{"formula": "Mn2Co3Au3", "sg": "No. 47", "xc": "DFT (PBEsol)", "calculated Eg [eV]": 0.0}
{"formula": "C2H2N2S", "sg": "Pnma", "xc": "DFT-LDA", "calculated Eg [eV]": 2.0}
{"formula": "ordered ZrFe4Si0.5Ge1.5", "sg": "No. 38", "case": "spins alternating (100) planes", "xc": "HSE06 hybrid DFT", "calculated Eg [eV]": 0.0}
{"formula": "C3H6MoN2O6", "sg": "No. 11", "case": "at 4.5 GPa", "xc": "DD-RSH-CAM", "calculated Eg [eV]": 5.4}
{"formula": "Ti3Pt12Cu", "sg": "No. 123", "case": "on the lattice of Mn3Pt12Cu", "xc": "DFT-LDA", "calculated Eg [eV]": 0.0}
{"formula": "chromium gallium carbide MAX phase", "case": "-1% biaxial strain in the (0001) plane", "xc": "optPBE-vdW", "calculated Eg [eV]": 0.0, "expt.": "unstrained Cr2GaC (Cr2AlC type, P63/mmc): band gap = 0 eV (a metal, no gap)"}
{"formula": "Co2B (dicobalt boride)", "sg": "No. 140", "case": "+0.5% uniaxial strain along [110]", "xc": "HSE06 hybrid DFT", "calculated Eg [eV]": 0.0, "expt.": "unstrained Co2B (I4/mcm): band gap = 0 eV (a metal, no gap)"}
{"formula": "PdPtB", "sg": "P2/m", "xc": "OFR2", "calculated Eg [eV]": 0.0}
{"formula": "C12F8N4S2", "sg": "No. 12", "xc": "HSE06+D3(BJ)", "calculated Eg [eV]": 1.1}
{"formula": "TeO2Br2", "sg": "No. 123", "xc": "HSE06 hybrid DFT", "calculated Eg [eV]": 0.0}
{"formula": "ordered Cs0.5Rb0.5Hg2As", "sg": "No. 25", "xc": "HSE06 hybrid DFT", "calculated Eg [eV]": 0.0}
{"formula": "Sr4Cd3Ga", "sg": "Pmm2", "xc": "HISS", "calculated Eg [eV]": 0.0}